Computed values

- BiAuTe [P213], (110) surface: r2SCAN vacuum work function 4.81 eV
- KLa7Pt2Rh2Te6 [P-3m1, no. 164]: r2SCAN+D4 crystallographic density D_x 7.12 g/cm³, energy relative to competing phases 47 meV per atom, density of states at the Fermi energy 0.50 per eV per atom
- Ba3Ge2Si2Te [P21/m]: r2SCAN+rVV10 modulus of rigidity (G) 14 GPa, Young's modulus E 37 GPa
- Hf3TaWSi3N [P-31m, no. 162]: PBEsol bulk modulus K 214 GPa
- LiCuCdGeS4 [Pna21]: r2SCAN cell volume per atom 20.6 A^3/atom
- MgPt [P4/mmm, no. 123]: r2SCAN total magnetic moment per atom 0.00 μB per atom
- InCl (indium(I) chloride) [Cmcm, no. 63]: r2SCAN modulus of rigidity (G) 7 GPa, Young's modulus E 19 GPa
- K2CuP [Cmcm, no. 63]: r2SCAN+rVV10 cell volume per atom 25.4 A^3/atom
- CsIn2GaTh3Te3 [Immm, no. 71]: r2SCAN+rVV10 total magnetic moment per atom 0.00 μB per atom
- SrCaLaBiO6 [Pc]: r2SCAN total magnetic moment per atom 0.00 μB per atom
- copper molybdate-III [P-1, no. 2]: r2SCAN crystallographic density D_x 5.56 g/cm³, energy relative to competing phases -7 meV per atom, E_coh 5.13 eV/atom
- LiB6C(031) surface [Amm2, no. 38]: r2SCAN (remark: may be polar) surface energy per unit area 2.69 J/m²
- TiFe40Zn7 [P-42m, no. 111]: r2SCAN cell volume per atom 12.0 A^3/atom
- CoSc3O6 [R-3, no. 148]: r2SCAN modulus of rigidity (G) 87 GPa, Young's modulus E 226 GPa
- Re3C2 [P6_3/mmc, no. 194], O at infinite dilution: r2SCAN solution energy of O on the C site 0.40 eV, C-site substitutional solution enthalpy of O at solute saturation 2.80 eV, misfit volume of substitutional oxygen on the carbon sublattice 2.5 Å³
- Cu3Zn2Al [P-3m1, no. 164]: r2SCAN crystallographic density D_x 7.67 g/cm³, energy relative to competing phases 14 meV per atom, E_coh 3.20 eV/atom, density of states at the Fermi energy 0.21 per eV per atom